Simulation summary

At the r²SCAN level, Cd$_{2}$O$_{6}$PaSc in R3, no. 146 shows a principal EFG component V$_{zz}$ at the Sc site of 0.38 ×10²¹ V/m², a quadrupole asymmetry parameter for scandium of 0.00, an absolute value of the nuclear quadrupole coupling constant of scandium of 2.00 MHz, a position of the highest-frequency peak in the scandium NQR spectrum of 0.429 MHz, a principal EFG component V$_{zz}$ at the Pa site of 3.85 ×10²¹ V/m² and a quadrupole asymmetry parameter for protactinium of 0.00. At the r²SCAN level, Y2Pt2Cu in Immm shows a principal EFG component V$_{zz}$ at the Y site of -4.89 ×10²¹ V/m², a quadrupole asymmetry parameter for yttrium of 0.52, a principal EFG component V$_{zz}$ at the Cu site of 7.55 ×10²¹ V/m², a quadrupole asymmetry parameter for copper of 0.47, an absolute value of the nuclear quadrupole coupling constant of copper of 40.2 MHz and a position of the highest-frequency peak in the copper NQR spectrum of 20.8 MHz. At the r²SCAN+rVV10 level, C$_{13}$H$_{13}$BrO$_{3}$S in P$\bar{1}$, no. 2 shows a principal EFG component V$_{zz}$ at the S site of -26.6 ×10²¹ V/m², a quadrupole asymmetry parameter for sulfur of 0.66, an absolute value of the nuclear quadrupole coupling constant of sulfur of 44.6 MHz, a position of the highest-frequency peak in the sulfur NQR spectrum of 23.9 MHz, a principal EFG component V$_{zz}$ at the Br site of 73.6 ×10²¹ V/m² and a quadrupole asymmetry parameter for bromine of 0.09. According to r²SCAN, Ag$_{2}$Ge$_{4}$HfTi in P4mm, no. 99 has a principal EFG component V$_{zz}$ at the Hf site of 6.25 ×10²¹ V/m², a quadrupole asymmetry parameter for hafnium of 0.00, an absolute value of the nuclear quadrupole coupling constant of hafnium of 509 MHz, a position of the highest-frequency peak in the hafnium NQR spectrum of 109 MHz, a principal EFG component V$_{zz}$ at the Ti site of -0.52 ×10²¹ V/m² and a quadrupole asymmetry parameter for titanium of 0.00.